{"formula": "bare (010)-oriented β-Ga₂O₃ surface", "case": "surface Ga atom (bonded to 3 O, and to Cl of the adsorbate; 0.2 Å below the adsorbate-free surface's top heavy atom) beside intact adsorbed SiMe3Cl, adsorption density 0.73 nm⁻²", "xc": "r²SCAN ΔSCF on r²SCAN+rVV10 geometries", "remark": "its lab check passed, but had no case like this; the surface is metastable, as it has a lower form; at best metastable, as a reacted form is lower", "XPS chemical shift of Ga 2p3/2 from the substrate component [eV]": 0.24, "initial-state Ga 2p3/2 chemical shift referenced to the substrate signal [eV]": 0.37, "screening component of the substrate-referenced gallium 2p3/2 binding-energy shift [eV]": -0.13}
{"formula": "bare (10-10) face of GaN", "case": "surface Ga atom (bonded to 3 N, and to O of the adsorbate; level with the adsorbate-free surface's top heavy atom; Ga-N 1.91 to 1.98 Å, Ga-adsorbate O 1.87 Å) beside reacted hexafluoroacetylacetone (enol) (split into C5HF6O2 (on Ga and N) and H (on N)), adsorption density 1.01 nm⁻²", "xc": "r²SCAN ΔSCF on r²SCAN+rVV10 geometries", "remark": "its lab check passed, but had no case like this; other products may be lower", "XPS chemical shift of Ga 2p3/2 from the substrate component [eV]": 0.76, "initial-state Ga 2p3/2 chemical shift referenced to the substrate signal [eV]": 0.46, "screening component of the substrate-referenced gallium 2p3/2 binding-energy shift [eV]": 0.30}